{"compound": "an isolated pair of neutral Zn and Y atoms", "system": "lowest electronic state found, classical scattering by the repulsive part of the potential, by centre-of-mass energy", "method": "scalar-relativistic ωB97M-V", "remark": "not checked against measurements", "σMT(E = 100 eV) [Å²]": 4.12, "σMT(E = 300 eV) [Å²]": 2.51, "σMT(E = 1000 eV) [Å²]": 1.39, "σMT(E = 3000 eV) [Å²]": 0.739}